First-principles data

## MnAuZn2 intermetallic [I-4m2, no. 119], (100) surface plane, 6.0 Å slab
PBEsol+DMFT results
largest lasting moment of a d shell in the paramagnet: 3.800 μB
largest instantaneous moment of a d shell: 3.863 μB

## Ca3Ag2 intermetallic [P4/mbm, no. 127], (100) surface plane, 16.0 Å slab
HSE12s+SOC results
work function: 2.91 eV

## KVCl6 [F-43m]
HSE06 results
calculated widest gap near the Fermi level: 1.840 eV
calculated gap between filled and empty levels: 1.840 eV

## Y3PtIn3Sn2 intermetallic [P-62m, no. 189]
optPBE-vdW results
calculated band gap: 0.00 eV